Simulation summary

Compound & Space group & Functional & Bulk modulus B0 [GPa] \\
\hline
CsRbCdZnF6 & F-43m, cubic & GAM & 60 \\
Sc2CuGa & P4/mmm, tetragonal & SG4 & 92 \\
CaScCu2Ge2 & P-3m1, trigonal & MACE-MPA-0 (machine-learned potential) & 67 \\
CuNb2Sb3 & P-4m2, tetragonal & DFT-HSE06 & 134 \\
Cd3Be2S4Te & R3m & PET-OMat-S+D3(BJ) (machine-learned potential) & 62 \\
Ti4MoWAl6 & C2/m, monoclinic & EAM (force field) & 76 \\
TiTa2Mo6 & P-31m, trigonal & PET-OMat-S (machine-learned potential) & 220 \\
SrMgZrPt2 & I-4m2, tetragonal & vdW-DF2 & 66 \\
Ag3In2GaTe6 & C2, monoclinic & DFT-PBEsol & 46 \\
Fe3CuNi2Ge2 & Fmmm, orthorhombic & PET-OMat-S (machine-learned potential) & 140 \\
TaMo2Ga & P4/mmm, tetragonal & DFT-PBEsol & 223 \\
Rb4HgSb2 & R-3m, rhombohedral & PET-OMAD-S+D3(BJ) (machine-learned potential) & 15 \\
Pd2AgGa & P4/mmm, tetragonal & DFT-PBEsol & 158 \\
Y3ZnCd2In6 & C2/m & DFT-PBEsol & 68 \\
Cu3Ir & I4/mmm, tetragonal & DFT-PBEsol & 215 \\
Mg4SSeTe2 & Amm2, orthorhombic & DFT-PBEsol & 43 \\